{"formula": "BaTiO3 (perovskite)", "case": "(001) epilayer with -2% biaxial strain, sp. gr. P4mm, pseudocubic a ≤ b", "xc": "DFT (LDA)", "remark": "not checked against measurements", "polar displacement parallel to a averaged over titanium sites [Å]": 0.000, "average Ti polar off-centering along b [Å]": 0.000, "mean Ti polar displacement along the c axis [Å]": 0.165}
{"formula": "perovskite SrTiO3 with 1 Ti replaced by Hf in a supercell of 4 formula units", "case": "(110) epilayer with 0% biaxial strain, sp. gr. P1, pseudocubic a ≤ b", "xc": "DFT (PBEsol)", "remark": "not checked against measurements; for one orientation of the dopants; omits the quantum motion that keeps real SrTiO3 non-polar; includes local shifts around the defects", "polar displacement parallel to a averaged over titanium sites [Å]": 0.057, "average Ti polar off-centering along b [Å]": 0.058, "mean Ti polar displacement along the c axis [Å]": 0.075}